RPBE gives W (space group Im-3m) a change in relaxed volume from rev-vdW-DF2's of 2.4 %.

RPBE gives CsCl-type IrAl a change in relaxed volume from rev-vdW-DF2's of 2.5 %.

r2SCAN+rVV10 predicts that Ni (nickel) (space group Fm3̄m) has a change in relaxed volume from rev-vdW-DF2's of -2.7 %.

optB88-vdW predicts that B2 rhodium aluminide has a change in relaxed volume from rev-vdW-DF2's of 1.0 %.

r2SCAN+rVV10 gives D022 tantalum trialuminide a change in relaxed volume from rev-vdW-DF2's of -1.6 %.